* SrMg2YAu4 (R-3m), neutral Mg vacancy, 32-atom cell: r²SCAN (remark: doubtful: a reported test of magnetic order or of stability may not show what is said of it) largest shift of a host atom 0.959 Å
* Au4InP10 (R3m), neutral interstitial nitrogen, 30-atom supercell: r²SCAN largest shift of a host atom 0.557 Å
* CuHf4Zn (P4/mcc), neutral copper-site vacancy, 24-atom supercell: r²SCAN largest shift of a host atom 0.045 Å
* Al7Cr (Fm-3m), neutral interstitial nitrogen, 32-atom supercell: GGA-PBEsol largest shift of a host atom 0.179 Å
* Y4Bi3 (I-43d), neutral Y interstitial, 28-atom cell: r²SCAN largest shift of a host atom 0.337 Å
* YRu2Zn2C (P4/mmm), neutral Y vacancy, 24-atom cell: r²SCAN largest shift of a host atom 0.204 Å
* ordered InGaS1.5Se1.5 (R3), neutral interstitial copper, 40-atom supercell: GGA-PBEsol largest shift of a host atom 0.862 Å
* ordered KTa0.75Nb0.25O3 (Im-3m), neutral oxygen self-interstitial, 40-atom supercell: r²SCAN largest shift of a host atom 0.709 Å
* ScGeSbTe4 (Cm), neutral Cu interstitial, 42-atom cell: r²SCAN largest shift of a host atom 0.503 Å
* C2GePTi4 (P-6m2), neutral carbon self-interstitial, 32-atom supercell: r²SCAN largest shift of a host atom 0.095 Å
* InB5P3As3 (Cm), neutral In-on-As antisite (next to 2 B), 36-atom cell: r²SCAN largest shift of a host atom 0.272 Å
* AlMg6Zn (C2/m), neutral zinc self-interstitial, 32-atom supercell: r²SCAN largest shift of a host atom 1.299 Å
* Nb14RhW (Cmmm), neutral interstitial carbon, 32-atom supercell: r²SCAN largest shift of a host atom 0.377 Å
* NZr3 (R-3c), neutral interstitial boron, 32-atom supercell: r²SCAN largest shift of a host atom 0.065 Å
* In2N4ScY (C2/m), neutral interstitial copper, 32-atom supercell: r²SCAN largest shift of a host atom 0.505 Å
* Sr3Au2Sn2 (C2/m), neutral Sn vacancy, 28-atom cell: r²SCAN largest shift of a host atom 0.138 Å
* Pt4Si3Sr2 (C2), neutral strontium-on-platinum antisite (4-fold site), 36-atom supercell: r²SCAN (remark: doubtful: the cells may differ in a second way, such as a distortion that only some of them made, so their differences needn't come from the stated change) largest shift of a host atom 0.318 Å
* Cs2MnF2Cl4 (I4/mmm), neutral Mn vacancy, 36-atom cell: r²SCAN (remark: doubtful: the cell's symmetry or starting geometry may have kept it from a lower structure) largest shift of a host atom 0.911 Å
* PtSeTe (P-3m1), neutral tellurium self-interstitial, 24-atom supercell: r2SCAN+D3(BJ) largest shift of a host atom 1.637 Å
* ordered GaP0.375As0.25Sb0.375 (P3m1), neutral phosphorus self-interstitial, 48-atom supercell: r²SCAN largest shift of a host atom 1.226 Å
* As2In3Sb (P-3m1), neutral antimony self-interstitial, 24-atom supercell: GGA-PBEsol largest shift of a host atom 0.544 Å
* Hf3Cu2Zn3 (P-62m), neutral Xe interstitial, 24-atom cell: r²SCAN largest shift of a host atom 2.143 Å
* AgF6PtRb (P312), neutral silver self-interstitial, 27-atom supercell: GGA-PBEsol largest shift of a host atom 0.177 Å
* Sr5Zn6 (Cmmm), neutral zinc-site vacancy (site 2 of 3), 33-atom supercell: r²SCAN largest shift of a host atom 0.201 Å
* Nb2PtSi2 (C2/m), neutral interstitial oxygen, 30-atom supercell: r²SCAN largest shift of a host atom 0.156 Å
* C2LaRh (P41), neutral rhodium self-interstitial, 32-atom supercell: r²SCAN largest shift of a host atom 0.450 Å
* Ti5B2Se (I4/mcm), neutral H interstitial, 32-atom cell: r²SCAN largest shift of a host atom 0.024 Å
* VPd3Au12 (P4/mmm), neutral V interstitial, 32-atom cell: r²SCAN (remark: doubtful: the pseudopotential, basis or grid may have caused an error) largest shift of a host atom 0.669 Å
* MgS3Y2 (P-3m1), neutral yttrium self-interstitial, 24-atom supercell: r²SCAN largest shift of a host atom 2.075 Å
* CsCdVCl6 (P312), neutral Xe interstitial, 27-atom cell: r²SCAN largest shift of a host atom 0.326 Å
* ordered PbS0.25Se0.5Te0.25 (Cmmm), neutral interstitial oxygen, 32-atom supercell: r²SCAN largest shift of a host atom 0.611 Å
* As2PTe3Y6 (P-1), neutral phosphorus self-interstitial, 36-atom supercell: r²SCAN largest shift of a host atom 1.036 Å